Computed values

Crystal; Space group; Case; Theory; Remark; Result
alpha-aluminum oxide; R-3c, #167; F(O)-Zr(Al) associate, charge +1, spin 1/2, about C1 symmetry, nucleus: O with 3 Al at 1.83 to 1.99 Å and 1 Zr at 2.16 Å, 2.16 Å from the atom with the most spin; PBEsol on HSE06 geometries; -; "¹⁷O isotropic hyperfine coupling constant -4.29 MHz; anisotropic part b of the ¹⁷O hyperfine interaction (A∥ = a_iso + 2b) -5.53 MHz; CQ(¹⁷O) 2.46 MHz; integrated spin magnetization in the atom's Voronoi volume 0.056 electrons"
lone Zr ad-atom on W(211); -; -; DFT (PBEsol); the same calculation in r2SCAN+rVV10 missed its lab check on metal adatoms; ΔE_ads from the free atom (negative = exothermic) -7.711 eV
hydrogen interstitial (H_i) in a-In-Sn-Zn-O with In:Sn:Zn = 3:1:2; -; -; HSE06 (relaxed in HSE06); "a learned potential made the glass; not checked against measurements; leaves out levels buried in the valence band; some of its traps are shallow in r2SCAN, and may ionise in a larger cell"; spread (standard deviation) across sites of the occupied Kohn–Sham defect state for a hydroxyl next to two trapped electrons, charge state -1 0.25 eV
boron nitride; F-43m, #216; Zn(i) center, with 1 × 10²⁰ cm⁻³ of charge-neutral defects; r2SCAN + T-matrix and Boltzmann transport; this method missed its lab check; "lattice thermal conductivity reduction at 300 K 73 %; increase in thermal resistivity at 300 K 3.4 m K/kW"
ordered Hf0.5Zr0.5O2; Pc, #7; La(Zr)-Ta(Hf) associate, polar orthorhombic phase, Hf and Zr in alternate (001) planes, charge +1, spin 1/2, about C1 symmetry, nucleus: Zr with 7 O at 2.02 to 2.27 Å, 2.12 Å from the atom with the most spin; r2SCAN on HSE06 geometries; "a lower, rearranged state exists; the isotropic part lacks core polarization; in a test radical the isotropic part was over 25% off the all-electron value"; b(⁹¹Zr) (axial hf coupling, A∥ = a + 2b) -0.88 MHz
the reaction Ru(cymene)(tmm)* → Ru(cyclo[C(CH(CH3)2)CHCHC(CH2)CHCH])(tmm)* + H* on Ru(0001) precovered with 3.8 NH per nm²; -; 1.59 nm² cell, cymene: p-cymene, tmm: trimethylenemethane; optB88-vdW//rev-vdW-DF2; the same calculation in rev-vdW-DF2 missed its lab check on clean surfaces' barriers; "ETS − EIS, with the adsorbed reactant as initial state 0.33 eV; transition-state energy relative to that on the clean surface, both referenced to the gas phase 0.71 eV"
Hf0.25Zr0.75O2 + 12.5 at.% Y (cation basis), orthorhombic Pbca, antipolar, with 3.12% of O sites empty to balance the dopant charge; -; σ = 0, single SQS configuration, Zr21Hf7Y4O62; DFT (PBEsol); -; "shortest lattice parameter of the pseudocubic cell 5.063 Å; intermediate-length cell edge in the pseudocubic setting 5.125 Å; length of the longest pseudocubic cell edge 5.253 Å"
monoclinic hafnia; -; W(Hf)-V(Hf) associate, N↑ − N↓ equivalent to 0 μB at q = 0 and 1 μB at q = -1; DFT (r2SCAN); "one charge is never the lowest (negative U); the carrier changes its orbital on the way; one vibration describes it poorly; the host also self-traps holes; from an extrapolated curve; such barriers missed their lab check, and real ones can be far lower"; "classical hole-capture energy barrier from the crossing of the configuration-coordinate curves, initial charge -1 0.68 eV; Marcus hole-capture barrier, q = -1 0.46 eV"
Si-O bond-breaking step in wet etching of Ga silicate by aqueous H3PO4 (cluster model SiF3-OGa(OH)2(H2O)); -; 3 added explicit waters, c(etchant) = 1 mol/L, along the associative path; r2SCAN-D4/SMD//B3LYP-D4; "this method missed its lab check; the metal has fewer neighbors than in many solids, so may react far more easily than its film; the metal may hold too few waters; forms with a further bridge, which can be much lower, were left out"; "ΔG‡ at 25 °C (maximum rise in G from the reactants or any prior minimum) 44.4 kJ/mol; log10(k_Eyring/s⁻¹) per bond at 25 °C with 1 mol/L etchant 5.0"
amorphous In-Ga-Zn-O (In:Ga:Zn = 3:1:1); -; In atom (bonded to 6 O at 2.08 to 2.44 Å), no defects, quench #8; LAK on r2SCAN geometries; "such values missed their lab check, which had only other elements; a learned potential made the glass"; ¹¹⁵In NMR quadrupolar coupling parameter C_Q -135 MHz
hydroxylated bixbyite Y2O3(111), with 3.1 bridging OH per nm², after replacing 0.5 OH per nm² by Br; -; reaction OH(surface) + HBr(g) → Br(surface) + H2O(g), 1.94 nm² cell; HSE06//r2SCAN+rVV10; not checked against measurements; average reaction energy from zero to this coverage -1.24 eV
first transition state in the aqueous cleavage of the Sn-O bond of Sn(CH3)2(OH)-OSn(OH)2CH3 (a cluster model of a tin-oxo resist) by HF; -; "3 further explicit waters, etchant at 1 mol/L, a path on which the metal first binds the new group; at this point: Sn-F forms and 3 H transfers"; ωB97M-V/SMD//B3LYP-D4; -; "Wiberg bond index (WBI) for the Sn-O bond to the departing group 0.63; IAO charge on the central Sn atom 1.73 e; IAO partial charge of the leaving oxygen atom -1.01 e; Wiberg bond index of the forming Sn–F bond 0.14"
ZnF2(110) facet; -; ligand transfer F* + AlCl2(CH3) → Cl* + AlFCl(CH3), which hands Cl to a top Zn atom (originally bonded to 5 F), 1.65 nm² surface cell; HSE06-D3(BJ)//r2SCAN+rVV10; not checked against measurements; "adsorption energy of the unreacted molecule (negative = exothermic) -2.59 eV; energy of the separated products relative to the separated reactants -0.46 eV"
titanium monocarbide; Fm-3m, #225; Bi in solid solution, Δμi ≤ 0 and vacancy E_f ≥ 0 as the only bounds on the rich limits, no limits from other compounds; DFT (r2SCAN); "this method missed its lab check; this route is in doubt"; "equilibrium activation energy for diffusion by the Ti vacancy mechanism, relative to its most stable site (Ti-rich limit) 8.46 eV; C-rich equilibrium activation enthalpy of diffusion via V_Ti, with its most stable site as the zero of energy 6.76 eV"
wurtzite gallium(III) nitride; -; Be(Ga)-V(N) associate, charge +1, spin 1/2, about C3v symmetry, nucleus: Ga with 4 N at 1.93 to 1.98 Å, 3.08 Å from the atom with the most spin, mean of 6 alike; r2SCAN on HSE06 geometries; this charge is never the stable one; "⁶⁹Ga quadrupole coupling constant 9.91 MHz; integrated spin magnetization in the atom's Voronoi volume 0.004 electrons"
amorphous In-Ga-Zn-O (In:Ga:Zn = 4:1:1); -; "O atom (bonded to 4 In; 2.27 Å from the defect) at an O vacancy (charge +2; the missing O was bonded to 4 In; nearest metals In at 2.0 Å, In at 2.6 Å, In at 2.6 Å, In at 2.7 Å and In at 3.6 Å)"; DFT (r2SCAN); "such values missed their lab check; a learned potential made the glass; includes a lasting rearrangement of the glass; the sign means little, as η is near 1"; "¹⁷O quadrupole coupling constant (C_Q) -1.01 MHz; quadrupole asymmetry parameter η 0.92"
(01-12) surface of α-AlF3 at its pentacoordinate site; -; "ligand transfer F* + AlCl(CH3)2 → Cl* + AlF(CH3)2, which hands Cl to a top Al atom (originally bonded to 5 F; already with 1 Cl in place of as many F), 1.92 nm² surface cell"; r2SCAN+rVV10; "other bonds change too; the saddle covers only part of the step; the saddle may be that of another motion"; "r(Cl-Al) at the TS, bond formed 2.75 Å; r(Al-F) at the TS, bond formed 3.72 Å; interatomic Al-Cl distance in the activated complex (bond cleaved by the reaction) 2.19 Å; lower-bound estimate of the imaginary harmonic frequency at the transition state 50 1/cm"
zincite (zinc(II) oxide); -; Na(Zn)-V(O) associate, N↑ − N↓ equivalent to 0 μB at q = +1 and 1 μB at q = 0; hybrid DFT (HSE06); "one charge is never the lowest (negative U); such energies were too low in their lab check"; "vertical optical transition energy for electron ionization at q = 0 1.43 eV; vertical optical emission energy, defect to valence band, charge 0 before capture 1.12 eV"
beta-gallium(III) oxide; -; S(O)-S(O) associate, lowest-energy configuration for each charge state; DD-r2SCAN; "the pair may not be bound; not checked against measurements"; "lowest principal elastic dipole moment at charge 0 (positive sign: defect expands the lattice) 20.7 eV; middle principal value of the elastic dipole tensor Pij at q = 0 (positive = expands the crystal) 27.0 eV; maximum eigenvalue of the elastic dipole tensor Pij for q = 0 (positive = expansive) 38.3 eV"
H-covered AlN(0001); -; neutral P atom on N's site, H on three top atoms in four, 1.00 nm² cell; HSE06-D3(BJ)//r2SCAN+rVV10; r2SCAN+rVV10 missed its lab check; segregation energy from the sixth atomic layer to the fourth atomic layer (negative if favourable) -0.49 eV
bilayer of α-In2Se3-type In2S3 (fourfold side down) on α-In2Se3-type In2S3 (fourfold side up) midway between AcBbA BcCaB and AcBbA CaAbC stacking; -; at 2 GPa vertical pressure, sites listed from the bottom up, capitals for anions; r2SCAN+rVV10; "not checked against measurements; a layer's own planes slip at some shifts, so it may keep its form only by symmetry"; "energy (enthalpy) relative to AcBbA BcCaB stacking 41.44 meV per unit cell; d_int (distance between the layers' facing atomic planes) 2.878 Å"
vanadium aluminum carbide; P63/mmc, #194; O bound to the Al vacancy, relative to the vacancy-free host, O adjacent to 2 Al and 2 V, H2O as O source and H2 as by-product, pure Al as reservoir for the removed Al; RPBE on rescaled r2SCAN geometries; not checked against measurements; "solution energy E_sol excluding zero-point energy 2.02 eV; heat of solution with the ZPE correction calculated in r2SCAN 1.81 eV"
HfO2/nitrided-SiO2 gate stack on Si(001); -; model's only Hf atom bonded to seven O and one N in the amorphous HfO2 in a stack; PBEsol on HSE06 geometries; "atoms' shifts narrowly missed their lab check; one small model of the interface; the frozen core made Hf's shifts 21% too large in test molecules"; Hf 4f binding energy shift without final-state screening, with zero at the mean line inside the amorphous HfO2 film 0.50 eV
beta-Si3N4; P63/m; O on N's site next to interstitial H, on the N site with 3 Si neighbours at a mean 1.74 Å, net spin 0 μB at charge -2 and 1 μB at charge -3, in a metastable form at charge -2; HISS; "it has rearranged away from the named sites; one charge is never the lowest (negative U); the pair isn't bound at some charges; such values missed their lab check"; "Franck–Condon relaxation energy in charge state -2 after a vertical transition from charge state -3 1.41 eV; HR factor, q = -2, starting at the q = -3 geometry 29; effective phonon energy ħΩ in charge state -2, along the -2/-3 configuration coordinate 44 meV; Franck–Condon relaxation energy in charge state -3 after a vertical transition from charge state -2 1.40 eV; HR factor, q = -3, starting at the q = -2 geometry 30; effective phonon energy ħΩ in charge state -3, along the -2/-3 configuration coordinate 41 meV"